At the HSE06 level, Sn on As's site in CuAu-ordered GaAlAs2 in P-4m2 (an ordered alloy) (remark: this charge state isn't settled) shows a d_min(Sn–Al), q = +1 of 2.58 Å and a Δr(Sn) from the lattice site, q = +1 of 0.14 Å.